Simulation summary

monoclinic Ge3Si (C2, monoclinic) by DFT (r2SCAN) → calculated widest gap near the Fermi level 0.916 eV, calculated gap between filled and empty levels 0.916 eV
L12 Rh3Ta, substitutional vanadium impurity at the Ta site, substitution level 1/8 by PET-OMat-S (machine-learned potential) → substitution energy 1.05 eV